| compound | symmetry | theory | remark | result |
|---|---|---|---|---|
| Cd₂PbZnSe₄ | I-42m | WC | - | cell volume per atom 29.2 Å³/atom |
| Sr₂OsGa | R3m | GAM | doubtful | Fermi-surface average of v_F 3.057 10⁵ m/s |